Simulation summary

With r2SCAN+D3(BJ), we obtain for orthorhombic AlB7N8 (space group Fmm2) a V/N of 9 Å³ per atom.

Calculations on monoclinic Mo4SSe7 (space group Cm) (-1.6% [010] uniaxial strain) with DFT (LDA) yield a theoretical minimum vertical band gap of 1.074 eV.